Task: estimate the HSE result for triclinic As3Sc4Te3Y2 (P-1).
Answer: volume 24.1 Å³ per atom

Q: What does HSEsol give for a (11-20)-oriented trigonal GaN2Y surface (P3m1) (7.0 Å slab) (remark: doubtful: it includes the strain energy of another functional's geometry)?
A: The surface energy is 0.90 J/m².